Computed values

| formula | symmetry | system | experiment | theory | result |
|---|---|---|---|---|---|
| BaBiO(BO3) | #33 | - | - | DFT-r2SCAN | theoretical density 6.67 g/cm^3; energy relative to competing phases 52 meV/atom; cohesive energy (E_coh) 5.47 eV/atom |
| Li2PdO2 | Immm | - | density 4.85 g/cm³ (Li2CuO2 type, single crystal, X-ray density, single-crystal X-ray diffraction) | DFT-r2SCAN | theoretical density 4.89 g/cm^3; energy relative to competing phases -37 meV/atom; cohesive energy (E_coh) 4.08 eV/atom |
| GeO2 (germanium oxide) | #162 | - | GeO2 (amorphous): shear modulus 18.7 GPa (glass, listed for glass transition range), Young's modulus 43 GPa | DFT-r2SCAN | G 152 GPa; E 381 GPa |
| V2RuPt | #65 | - | - | DFT-r2SCAN | bulk elastic modulus 244 GPa |
| Sr4Te3 | #166 | (0001)-oriented surface | - | vdW-DF3-opt2 | surface energy 0.49 J/m² |
| Cu2GeTeS2 | #44 | - | - | r²SCAN+rVV10 | magnetization M 0.00 μB per atom |
| Mn2Pd3 | #65 | - | Mn0.80Pd1.20 (alloy, CuAuI type, P4/mmm): ordered moment 4.2 μB (for Mn, 298 K, neutron diffraction) | DFT-r2SCAN | maximum on-site magnetic moment 4.15 μB; magnetic polarization J 0.00 T; absolute DOS spin polarization at E_F 0.00 %; energy advantage of parallel spin alignment over the best alternative arrangement -137 meV per magnetic atom |
| Ba3Sc2O5F2 | #139 | - | - | DFT-HSE06 | calculated band gap E_g 5.47 eV |
| Li2CdSnS4 | #31 | - | - | DFT-HSE06 | lowest energy change on exchanging the positions of two dissimilar atoms 0.29 eV |
| Mn2Co3Si | #164 | - | - | r²SCAN, from the Fermi surface | directionally averaged Drude plasma energy 2.96 eV |
| Sr23PbNb4O32 | Cm | - | - | DFT-r2SCAN | G 51 GPa; E 129 GPa |
| Y3Rh5Ga2 | #127 | - | - | DFT-r2SCAN | cell volume per atom 17.8 Å3/atom |
| Pt2NiGe | #69 | - | - | DFT-r2SCAN | cell volume per atom 13.9 Å3/atom |
| Sr2Mn2O5 | #55 | - | - | DFT-r2SCAN | magnetization M 0.00 μB per atom |
| Er6Cu16Al7 | Fm-3m | - | - | DFT-r2SCAN | formation enthalpy -0.42 eV/atom |
| Zr3Ni4Ge4 | Immm | - | - | DFT-r2SCAN | G 96 GPa; E 242 GPa |